First-principles data

added chlorine atom in amorphous TaN, in one cell, at the highest saddle of the easiest endless path, with nearby atoms Ta 2.36, Ta 2.38, N 2.44, Ta 2.44, N 2.50, N 2.57, N 2.64, N 2.68, Ta 2.69 Å away, without zero-point energy / PBEsol on rescaled r2SCAN geometries (remark: not checked against measurements; the glass itself settled at a saddle, which makes this unsure; for H in metallic glasses such barriers are mostly above the measured ones; a learned potential made the glass) / energy barrier to permeation per permeating atom measured from gas-phase Cl₂ 3.26 eV
(101) surface of α-cristobalite SiO₂ with a single-silanol density of 4.9 nm⁻², etch step (*O)3SiBr + H2O(g) → (*O)3Si(OH) + HBr(g) (H2O replacing Br), lateral cell size: 1.63 nm² / r2SCAN+rVV10 (remark: charges from the smooth valence density) / AIM atomic charge of the reacting Si at the TS geometry 3.14 e / AIM atomic charge of the reacting Br at the TS geometry -0.70 e / AIM atomic charge of the reacting O at the TS geometry -1.40 e / AIM atomic charge of the reacting H at the TS geometry 0.69 e
Cu (single atom) / free-standing pristine 1L 1T-PtSe₂, as-landed position, N_sheet = 48 with PBC / HSE06+rVV10 on r2SCAN+rVV10 geometries (remark: the spin state depends on the k-mesh) / E_HOMO vs. vacuum level on the side with the atom -5.09 eV / energy of the lowest unoccupied state referenced to the atom-side vacuum level -4.47 eV
Ir(cyclo[CCHCHCHCH]) adsorbed on Si-terminated IrSi(011) (axes b < a < c) / r2SCAN+rVV10//rev-vdW-DF2 (remark: the same calculation in rev-vdW-DF2 missed its lab check) / E_f [reference phases: Ir(s), CH₄(g), H₂(g)] 6.14 eV
gaseous ReBr, name: rhenium monobromide / r2SCAN-D4//ωB97X-D3(BJ) (remark: not checked against measurements; a ground state's spin is unsure) / vertical ionization energy 7.91 eV / AIE 7.61 eV / vertical EA 1.58 eV / adiabatic electron affinity (EA_a) 1.61 eV
free-standing Hf₀.₅Zr₀.₅O₂ slab (parent phase: monoclinic P21/c, orientation: (1̄01), cation layers: 12), interleaved Hf and Zr atomic planes, adsorbate-free / r2SCAN+rVV10 (remark: not checked against measurements) / mean cation–O bond length for 2-coordinate O at the surface 2.01 Å / mean Bader charge q_B of μ_2-O at the surface -1.27 e / mean cation–O bond length for 3-coordinate O at the surface 2.11 Å / mean Bader charge q_B of μ_3-O at the surface -1.31 e
amorphous multicomponent oxide with In, Ga and Zn cations in a mole ratio of 1:2:1, Zn atom (neighbours O at 1.91, 1.94 and 2.18 Å; H at 1.61 Å; nearest metal Ga at 3.14 Å; 1.61 Å from the defect) at interstitial H (charge -1; as H on metal; nearest metals Zn at 1.6 Å, In at 1.9 Å, Ga at 2.8 Å, In at 2.9 Å and In at 2.9 Å) / r2SCAN ΔSCF (remark: not checked against measurements; a learned potential made the glass; usually not the lowest form at this charge; without the cell's charged background, about 0.2 eV higher per unit of positive charge) / Zn 2p XPS binding energy shift vs. the mean over Zn atoms in the defect-free film -0.10 eV
substitutional nitrogen impurity (N_O) in an amorphous oxide of In and Zn in the atomic ratio 1:1, at the position of a host O atom formerly bound to In (2.08 Å), In (2.12 Å) and In (2.15 Å) / DD-PBE0 (remark: a learned potential made the glass; not checked against measurements, and a related check on crystals missed; one site in one model; may include the glass's own relaxation; includes a lasting rearrangement of the glass) / (-/+) charge transition level below the CBM 1.17 eV / (-/+) charge transition level above the VBM 1.44 eV